* wurtzite AlN (space group P63mc), Ca on Al's site next to Zn on Al's site, charge -1, spin 1/2, about Cs symmetry, nucleus: Zn with 4 N at 1.99 to 2.03 Å, part of the defect, 2.03 Å from the atom with the most spin: PBEsol on HSE06 geometries quadrupole coupling eQVzz/h of ⁶⁷Zn 12.9 MHz, net spin on the atom (in its Voronoi cell) 0.034 electrons